rhombohedral Hf$_3$V$_2$C$_4$N (R3m, no. 160) / MACE-MPA-0 (machine-learned potential) / energy of formation -0.9 eV per atom
orthorhombic Ti$_2$NbVSi$_4$ (Pmmm, no. 47) / MACE-MPA-0 (machine-learned potential) / volume 15 Å³ per atom
monoclinic Mo$_5$Ag$_3$ (C2/m, no. 12) / DFT-PBEsol / density of states within about 0.2 eV of the Fermi level 0.838 states/eV per atom
monoclinic C$_{20}$H$_{12}$N$_4$S$_4$ (C2/c, no. 15), at a pressure of 3 GPa / PET-OMat-S+D3(BJ) (machine-learned potential) / lowest optical phonon at the zone centre (negative if imaginary) 35.81 cm⁻¹